ZnCdAs4 in F222, 1 + 1 superlattice
functional: PBEsol
remark: doubtful
mean high-frequency relative permittivity: 17.27
mean long-wavelength refractive index: 4.155

CuCNSe in R3m
functional: PBEsol
mean high-frequency relative permittivity: 5.056
mean long-wavelength refractive index: 2.249

MgAsP in C222, 2/2 superlattice
functional: SG4
remark: doubtful
mean high-frequency relative permittivity: 10.78
mean long-wavelength refractive index: 3.283

ordered Cd0.5Hg0.5CN2 in P-3m1, 3/3 superlattice
functional: PBEsol
remark: doubtful
mean high-frequency relative permittivity: 5.558
mean long-wavelength refractive index: 2.357